DFT results

## Hg₃PdBa₄ (space group Im-3m)
r2SCAN+rVV10 results
width of the clear window above the lowest plasmon: 0.00 eV
width of the hyperbolic range of photon energy: 0.00 eV
chroma C*: 6
lightness L*: 74
redness a*: -1
yellowness b*: -6

## HgI4 (space group C2/c)
r2SCAN+rVV10 results
width of the clear window above the lowest plasmon: 1.47 eV
width of the hyperbolic range of photon energy: 2.01 eV
chroma C*: 13
lightness L*: 61
redness a*: 8
yellowness b*: 11